Computed values

tetragonal Ag₆Cu in I4/mmm, No. 139, neutral Ag vacancy defect (VAg) (site 2 of 3), Cu-rich environment, 35 atoms per supercell by LDA (remark: doubtful: it includes the strain energy of another functional's geometry) => defect formation energy 1.55 eV
Nb2Ru, (001) film, about 10 Å thick, with V for the outermost Nb by MS0 => net magnetic moment μ 0.80 Bohr magnetons per atom
Ti15AgC16 in Im-3m by HSE06 => N(E) within ~0.4 eV of E_F 0.137 states/eV per atom
tetragonal ordered In₀.₂₅Al₀.₇₅Sb in I-42m, No. 121, neutral antisite In on the Al sublattice (InAl) (site 2 of 2), cell size N_atoms = 32 by HSE06 => theoretical widest gap in the density of states around E_F 1.505 eV, theoretical energy of the lowest unoccupied state relative to the highest occupied state 1.505 eV
CrMnCoSi in F-43m, (110) surface, 5.9 Å film by r2SCAN => work function Φ 4.34 eV
monoclinic CoSbP in P2₁/c, No. 14 by PET-OMat-S+D3(BJ) (machine-learned potential) => ΔH_f -0.45 eV atom⁻¹
cubic TiNb₃ in Fm-3m, No. 225 by OFR2 => N(E) within ~0.2 eV of E_F 1.795 states/eV per atom, Fermi-surface average of v_F 3.999 10⁵ m/s
hexagonal Sc₂FeCo₃(10-10) surface in P6₃/mmc, No. 194, 4.2-Å-thick slab by PBEsol+SOC => net magnetic moment μ 0.86 Bohr magnetons per atom
La2AuZnSi2 in P-6m2, (11-20) surface, 6.4 Å film by PBEsol => surface energy per unit area 1.35 J/m^2
tetragonal TaW₃Mo₂ in P4/mmm, No. 123 by MACE-MPA-0 (machine-learned potential) => bulk modulus B 335 GPa
monoclinic GeO₂(110) surface in C2/m, No. 12, 11.3-Å-thick slab by HSE06 => ⟨d_NN⟩ 1.818 Å, slab thickness between the outermost nuclei 10.97 Å, shortest nearest-neighbor distance 1.733 Å
trigonal ordered Hf₀.₇₅Zr₀.₂₅Sb₀.₅As₀.₅ in P3m1, No. 156, neutral As self-interstitial (Asᵢ), cell size N_atoms = 32 by r2SCAN+D3(BJ)-ATM+SOC => N(E) within ~0.4 eV of E_F 0.367 states/eV per atom